A Sn(Si)-F(i) pair in c-Si (charge 0, spin 1/2, about Cs symmetry, nucleus: Si with 4 Si at 2.33 to 2.36 Å, 5.42 Å from the atom with the most spin, mean of 2 alike) was studied in DD-PBE0 on HSE06 geometries (remark: this charge is never the stable one; probably depends on the cell's size), where its spin density integrated over the atom's Voronoi cell equals 0.018 electrons. The C(i) defect in 3C-SiC (F-43m, No. 216) (3C polytype, charge 0, spin 1, about D2d symmetry, nucleus: Si with 4 C at 1.88 to 1.90 Å, 3.46 Å from the atom with the most spin, mean of 8 alike) was studied in r²SCAN on HSE06 geometries, where its spin density integrated over the atom's Voronoi cell equals 0.001 electrons. Within r²SCAN on HSE06 geometries, the Mo(i) defect in monoclinic HfO2 (charge +2, spin 1, about Ci symmetry, nucleus: Mo with 6 O at 2.05 to 2.37 Å and 2 Hf at 2.56 Å, part of the defect and with the most spin) (remark: the ground state is unsure) is found to have a spin density integrated over the atom's Voronoi cell of 1.532 electrons.